DFT results

Calculations on hexagonal InLiC (space group P6$_{3}$/mmc) with LDA (VWN) yield an effective mass of electrons of 0.06 m₀.

With GGA-PBEsol, we obtain for RbBeAs (space group P63/mmc) (remark: doubtful) an effective mass of electrons of 0.34 m₀.